amorphous Ta2O5 with 4.7 OH per nm² plus the O-MoO2Br* groups left by O-H* + MoO2Br2 → O-MoO2Br* + HBr, reaction MoO2Br* + H2 → MoHOBr(OH)*, 1.27 nm² of surface per supercell | r²SCAN+rVV10 (remark: one patch of a glass that a learned potential made; the precursor's own reaction is doubtful; the reference surface relaxed to a lower form; the slab has a lower form) | H-O distance at the transition state (a bond that the reaction forms) 1.27 Å | Mo-H distance at the transition state (a bond that the reaction forms) 1.89 Å | H-H distance at the transition state (a bond that the reaction breaks) 1.02 Å | lower bound on the transition state's imaginary frequency 1421 cm-1
amorphous WO3, OH coverage 4.1 nm⁻² (native WOx model), reaction C6H11O* + H* → C6H12O at a full inhibitor layer of 3-hexyne (bound by hexyne + H* → C6H11*; 2.7 per nm²), 1.46 nm² of surface per supercell | r²SCAN+rVV10 (remark: one patch of a glass that a learned potential made) | H-O distance at the transition state (a bond that the reaction forms) 1.28 Å | O-H distance at the transition state (a bond that the reaction breaks) 1.23 Å | O-W distance at the transition state (a bond that the reaction breaks) 2.26 Å | lower bound on the transition state's imaginary frequency 1184 cm-1 | zero-point correction to the activation barrier -0.13 eV
amorphous MoO3 slab with a surface OH density of 4.1 per nm², modeling the native oxide on molybdenum, reaction C6H11O* + H2O → C6H12O + OH* at a full inhibitor layer of 3-hexyne (bound by hexyne + H* → C6H11*; 2.7 per nm²), 1.46 nm² of surface per supercell | r²SCAN+rVV10 (remark: one patch of a glass that a learned potential made; the reference surface relaxed to a lower form) | H-O distance at the transition state (a bond that the reaction forms) 1.15 Å | O-Mo distance at the transition state (a bond that the reaction forms) 2.09 Å | O-H distance at the transition state (a bond that the reaction breaks) 1.24 Å | O-Mo distance at the transition state (a bond that the reaction breaks) 2.14 Å | lower bound on the transition state's imaginary frequency 855 cm-1 | zero-point correction to the transition-state energy (relative to the separated reactants) 0.00 eV